DFT results

Compound & Space group & Case & Method & Result \\
\hline
wurtzite beryllium sulphide & - & +0.75% equibiaxial strain in (11$\bar{2}$0) & SevenNet-l3i5+D3(BJ) (machine-learned potential) & E$_{strain}$ 0.941 meV/atom; mean in-plane stress σ$_∥$ (positive = tensile) 1.404 GPa \\
NaGeO$_6$I & P312 & -3% (0001) biaxial strain, out-of-plane dimension fixed & DFT (r2SCAN) & E$_{strain}$ 26.27 meV/atom; mean in-plane stress σ$_∥$ (positive = tensile) -11.95 GPa \\
Ba$_2$GeO$_4$ (barium orthogermanate) & I4/mmm & +2% [001] uniaxial strain & DFT (r2SCAN) & E$_{strain}$ 2.274 meV/atom; longitudinal stress in uniaxial tension (+) or compression (−) 2.356 GPa \\
Th2NAsO & P3m1 & +1% biaxial strain in the (0001) plane & PET-MAD-S 1.6 (machine-learned potential) & E$_{strain}$ 2.472 meV/atom; mean in-plane stress σ$_∥$ (positive = tensile) 1.968 GPa \\